DFT results

According to HSE, a Ge atom occupying an O lattice site (site 4 of 5) in InVO4-I (1 in 16) (remark: doubtful: two programs disagree under PBEsol) has a largest local magnetic moment (spin contribution) of 0.777 Bohr magnetons.
At the optB88-vdW level, the (100) facet of tetragonal SrIrCoSi2 (I-4m2, tetragonal) (8.0 Å film) shows a DOS within ~0.2 eV of EF of 0.490 states/eV per atom.
According to HISS, monoclinic Pb3CdSSe3 (Cm, monoclinic) (remark: doubtful) has an electron band mass of 0.23 m_e.
At the HSE level, a Pb atom occupying a Li lattice site in hexagonal LiMnBO3 (P-6, hexagonal) (1 in 6) (remark: not the ground state; doubtful) shows a calculated largest gap near EF of 1.803 eV.
At the r2SCAN+D3(BJ)-ATM level, the (110) facet of cubic RhAsS (P2_13, cubic) (8.1 Å film) shows an electron affinity of 4.5 eV.
At the r²SCAN level, a neutral Sn-on-Si antisite (next to 1 Ge and 3 Sn) in monoclinic Sn3Ge5Si4 (Cm, monoclinic) (36-atom cell, from the pure elements) shows a formation enthalpy of 0.3 eV.
According to HISS, Mg2PtPd3 (Cmmm) has a calculated band-gap energy of 0.0 eV.
At the DFT-LDA level, CuPt-ordered Ga2PAs shows a formation energy from the elements of -0.3 eV/atom.